F on S's site next to O on S's site in 2H-MoS2 (space group P63/mmc) (2H polytype, at the measured lattice, charge -1, Cs symmetry) was studied in HSE06, where its mean separation of the defect's oxygen atom from 3 neighbouring molybdenum atoms equals 2.033 Å and its mean separation of the defect's fluorine atom from 2 neighbouring molybdenum atoms equals 2.123 Å.